Calculated properties

Q: What does r2SCAN+U give for yttrium oxide [#62] (treated as non-magnetic)?
A: The calculated electronic band gap is 5.25 eV.
As measured, Y2O3 (cubic, Ia-3) has a band gap of 5.6 eV.

Q: What does r²SCAN give for Mn5PdPt4(11-1) [#12]?
A: The work function φ is 4.25 eV.

Q: What does r2SCAN+U fit to orders, Monte Carlo give for CrV3O8 [#5]?
A: The Curie temperature from energy mapping is 145 K.

Task: estimate the r2SCAN+rVV10 result for Bi2IrO7 [C2/c].
Answer: theoretical density 9.64 g/cc, energy relative to the most stable decomposition products 162 meV atom⁻¹, cohesive energy 4.12 eV per atom and density of states at the Fermi energy 0.13 per eV per atom

Q: What does r²SCAN give for BaSrIn2Se5 [#36]?
A: The formation enthalpy is -1.46 eV per atom.

Task: estimate the r²SCAN result for ZnBe2Si3N6 [#5].
Answer: bulk modulus 231 GPa

Task: estimate the r2SCAN+U result for Ba2NiPdO5 [#14].
Answer: formation enthalpy -1.87 eV per atom

Task: estimate the r²SCAN result for zirconium titanate(110) [#13].
Answer: surface energy 0.83 J m-2

Task: estimate the r2SCAN+rVV10 result for GaSn3As5 [#156].
Answer: theoretical density 5.67 g/cc, energy relative to the most stable decomposition products 75 meV atom⁻¹, cohesive energy 3.28 eV per atom and density of states at the Fermi energy 0.06 per eV per atom

Q: What does r²SCAN give for SrW3 [#223]?
A: The net magnetic moment μ is 0.00 μB per atom.

Task: estimate the r2SCAN+DMFT at 600 K with a fixed double counting, paramagnetic result for Sc2WMn6 [I41/amd] (double counting: fixed, bands: r2scan, kelvin: 600).
Answer: energy gap from paramagnetic DMFT 0.0 eV and largest unscreened (instantaneous) local moment along one axis within DMFT 2.42 μB

Task: estimate the r2SCAN+rVV10 result for CdIn2SnSb4 [#121].
Answer: cell volume per atom 34.5 A^3/atom

Task: estimate the r²SCAN result for V5CrGa3N3 [#12].
Answer: modulus of rigidity (G) 113 GPa and elastic modulus 274 GPa

Task: estimate the r2SCAN+U result for Ba4Mo2TcO12 [#186].
Answer: E(lowest collinear) − E(spin spiral) 5.4 meV per magnetic atom, spin-spiral period 9 Å, angular deviation δθ from collinearity for the nearest twisted spin pair in the magnetic spiral 60 deg and turn angle per unit length of the magnetic spiral 418 ° per nm

Task: estimate the r2SCAN+rVV10 result for LiAt [Fm-3m].
Answer: modulus of rigidity (G) 13 GPa and elastic modulus 33 GPa

Task: estimate the r2SCAN+rVV10 result for La2BiS5 [#55].
Answer: cell volume per atom 23.3 A^3/atom